Simulation summary

Calculations on the (11-20) surface of hexagonal Co3Zn (space group P-6m2) (3.8 Å slab) with DFT-r2SCAN yield a net magnetic moment μ of 1.42 μB per atom.
With DFT-PBEsol, we obtain for a neutral Mg vacancy in MgMo4Ir5 (space group P4/mmm) (40-atom cell, from the pure elements) a formation energy of 2.71 eV.
With DFT-r2SCAN, we obtain for the (001) surface of cubic uranium dodecaboride (space group Fm-3m) (11.1 Å slab) a calculated bandgap of 0.00 eV. In experiments on bulk UB12 (cubic UB12 type, Fm-3m), the band gap is 0 eV (a metal, no gap).
With DFT-r2SCAN, we obtain for a neutral Bi interstitial in Cs2SrMgBi2 (space group P-4m2) (24-atom cell, from the pure elements) a formation energy of 0.65 eV.
Calculations on the (100) surface of orthorhombic Al2PAs (space group Pmn21) (9.8 Å slab) with DFT-r2SCAN yield an electron affinity χ of 3.74 eV.
With DFT-HSE06, we obtain for the neutral point defect Ge(Al) in tetragonal Y2FeAl4Ge2 (space group I4/mmm) (36-atom cell, chemical potentials of the pure elements) (remark: doubtful: it includes the strain energy of another functional's geometry) a formation energy of 0.20 eV.
With HISS+SOC, we obtain for monoclinic Nb3Ni5Sb5 (space group C2) a calculated minimum direct band gap of 1.067 eV and a harmonic mean of the directional hole effective masses of 0.731 m_e.
With DFT-HSE06, we obtain for the (11-20) surface of trigonal NaRhS2 (space group P-3m1) (7.2 Å slab) a calculated minimum direct band gap of 1.415 eV.
Calculations on the (100) surface of orthorhombic indium(III) tungstate (space group Pbcn) (13.5 Å slab) with DFT-HSE06 yield an average distance from each atom to its closest neighbor of 1.799 Å, a film thickness t from the outermost nuclear positions of 13.31 Å and a minimum interatomic distance of 1.700 Å.
Calculations on orthorhombic TiTa2Mo (space group Immm) with EAM (force field) yield a bulk modulus K of 178 GPa.
With DFT-HSE06, we obtain for the (100) surface of tetragonal Mg5In2Ga (space group I4/mmm) (6.7 Å slab) (remark: doubtful) an average DOS within approximately ±0.2 eV of the Fermi level of 0.433 states/eV per atom.
With DFT-PBEsol, we obtain for orthorhombic Sr2Ga3 (space group Cmcm) a lowest q = 0 optical phonon frequency ν_opt (minus sign if imaginary) of 48.75 cm⁻¹.
With DFT-HSE06, we obtain for the (100) surface of MgCd4O5 (space group I-4) (7.8 Å film) a calculated minimum direct band gap of 1.168 eV.
Calculations on the neutral point defect C(N) (site 2 of 3) in trigonal Hf5ZrC3N3 (space group P3m1) (36-atom host supercell) with DFT-r2SCAN yield an average DOS within approximately ±0.4 eV of the Fermi level of 0.200 states/eV per atom.
With DFT-HSE06, we obtain for triclinic Ga2AsSb (space group P1) a calculated gap between the highest occupied and lowest unoccupied levels of 0.043 eV.
Calculations on the (100) surface of tetragonal Cd4ZnSeTe4 (space group I-4m2) (9.0 Å slab) with DFT-r2SCAN yield an electron affinity χ of 3.79 eV.
Calculations on tetragonal MgPt2In (space group P4/mmm) with DFT-PBEsol yield an average DOS within approximately ±0.4 eV of the Fermi level of 0.284 states/eV per atom.
With SevenNet-l3i5 (machine-learned potential), we obtain for TiCu3Ni2 (space group R3m) a v_t (polycrystal) of 2.773 km/s and a Debye temperature Θ_D from the average sound velocity of 401.5 K.
Calculations on the neutral point defect O(i) in rhombohedral BaTi4S8 (space group R-3m) (26-atom cell, chemical potentials of the pure elements) with MS-B86bl (remark: doubtful: it includes the strain energy of another functional's geometry) yield a formation energy of -0.57 eV.
Calculations on tetragonal NbRu3Ge2 (space group P4/mmm) with DFT-PBEsol yield an average volume per atom of 14.1 Å3/atom.
With DFT-PBEsol, we obtain for the (11-20) surface of rhombohedral Co2PdNi4 (space group R3m) (3.8 Å slab) an average DOS within approximately ±0.2 eV of the Fermi level of 1.538 states/eV per atom, a spin polarization around the Fermi energy of -76.67 % and a largest single-site spin moment (m_max) of 1.981 μB.
Calculations on a neutral La vacancy (site 4 of 5) in MgLa14Bi (space group P4/mmm) (32-atom cell, from the pure elements) with DFT-r2SCAN yield a formation energy of 1.51 eV.
Calculations on the neutral point defect In(Rh) in tetragonal RhPd2In4 (space group I4/mmm) (28-atom host supercell) with DFT-r2SCAN yield an average outward displacement of the defect's nearest neighbors of 0.124 Å and a maximum atomic displacement in the host lattice of 0.145 Å.
With AM05, we obtain for an atomically thin sheet of NiTa2S6 (remark: doubtful) an average DOS within approximately ±0.4 eV of the Fermi level of 0.179 states/eV per atom.
With DFT (LDA), we obtain for monoclinic Cu4ZnAl (space group C2/m) an average DOS within approximately ±0.2 eV of the Fermi level of 0.261 states/eV per atom.
Calculations on a neutral B vacancy in Ti2Ir6B (space group Fm-3m) (36-atom cell) with DFT-PBEsol yield an average DOS within approximately ±0.4 eV of the Fermi level of 0.353 states/eV per atom.
Calculations on monoclinic SnSi11 (space group Pm) with DFT-PBEsol yield a calculated gap between the highest occupied and lowest unoccupied levels of 0.155 eV.
Calculations on the point defect Cu(Pd) (site 4 of 4) in tetragonal YPd9In2 (space group P4/mmm) (substituted fraction x = 1/18) with SOGGA (remark: doubtful: it includes the strain energy of another functional's geometry) yield a substitution energy of 0.28 eV.
Calculations on Ta substituting for Ca (18-fold site) in Ca3Pt4Zn7 (space group P-1) (1 in 6) with mBEEF (remark: doubtful: it includes the strain energy of another functional's geometry) yield a substitution energy of 2.47 eV.
With r2SCAN+D3(BJ)-ATM, we obtain for InP (space group P42/mnm) a heat of formation of -0.29 eV atom⁻¹. In experiments on InP (F-43m), the formation enthalpy is -88.7 kJ/mol (298 K).
With DFT-PBEsol, we obtain for the neutral point defect V(Zn) in orthorhombic LaIrZn (space group Pnma) (24-atom host supercell) an average DOS within approximately ±0.4 eV of the Fermi level of 0.487 states/eV per atom.
With DFT-PBEsol, we obtain for the point defect P(S) in tetragonal Co2AgS4 (space group I41/amd) (substituted fraction x = 1/16) a substitution energy of 0.53 eV.